Calculated properties

Compound	Symmetry	Case	Theory	Remark	Result
Mg0.75Mn0.25Se	F-43m	random alloy	HSE06	-	computed band gap 3.32 eV
ScAsS3	Pnma	Ge_As, under the most favorable growth conditions for the defect	r2SCAN+rVV10 with HSE06 band edges	further charges may be stable	formation energy with Fermi level at valence band top (charge +1) 0.81 eV; formation energy with Fermi level at valence band top (charge 0) 1.23 eV; formation energy with Fermi level at valence band top (charge -1) 1.50 eV
LaCmO2Br2	P4mm	-	r2SCAN+rVV10	-	formation energy -3.20 eV/atom
CaBi2O4	C2/c	Sn_Bi, Wyckoff site 8f, x = 0.08, y = 0.26, z = 0.99, optimal growth conditions for forming this defect	r2SCAN with HSE06 band edges	-	formation energy with Fermi level in mid gap 1.73 eV